HSE06 gives ordered Ba0.5Sr0.5TlI3 (#146) (+4.5% strain applied along the [0001] axis) a calculated smallest direct gap of 4.162 eV and a median energy of the optical transitions of 6.641 eV.

HSE06 gives Ta2Ag2MgBaO8 (#147) a calculated smallest direct gap of 4.197 eV.

BEEF-vdW gives CH4P2Te (#18) (at 0.5 gigapascals) a calculated smallest direct gap of 0.776 eV.

HSE06+D3 predicts that C18H12F4 (#2) ([010] axis strained by +2%, remaining dimensions unchanged) has a calculated smallest direct gap of 2.342 eV, an energy relative to the unstrained cell of -0.100 meV/atom and a uniaxial stress, positive in tension of 0.408 GPa.

HSE06+D3 predicts that CIN (#59) (at 1.5 gigapascals) has a calculated smallest direct gap of 5.040 eV and a hole mass (harmonic mean over directions) of 0.923 m_e.

PBEsol predicts that CdPb6S7 (#139) (under biaxial strain of +0.5% in the (001) plane) has a calculated smallest direct gap of 0.481 eV.

GW (G0W0 from PBE) predicts that ZnHF (#31) (fixed MgHF cell) has a calculated smallest direct gap of 4.545 eV and a median energy of the optical transitions of 8.110 eV.

r2SCAN predicts that Rb2SbSeCl5 (#107) (under +1.12% shear between [110] and [001]) has a calculated smallest direct gap of 0.253 eV.

HSE06 predicts that Sb6SeTe8 (#156) has a calculated smallest direct gap of 0.359 eV.

MN15 predicts that ordered CrS1.5Se0.5 (#156) has a calculated smallest direct gap of 2.167 eV.

r2SCAN gives ZnAu2O4 (#88) a calculated smallest direct gap of 1.638 eV.

PBEsol gives Zn6S3SeTe2 (#8) a calculated smallest direct gap of 0.590 eV.

sX-LDA gives Sr2TiPtO6 (Fm-3m) a calculated smallest direct gap of 2.671 eV and a median energy of the optical transitions of 7.196 eV.

PBEsol predicts that Al2ScLaO6 (#123) has a calculated smallest direct gap of 2.193 eV.

mBEEF predicts that ferrocene (C10H10Fe) (#14) (at 3 gigapascals) has a calculated smallest direct gap of 3.166 eV.

LDA gives C9H7N3OSe (#2) a calculated smallest direct gap of 2.038 eV.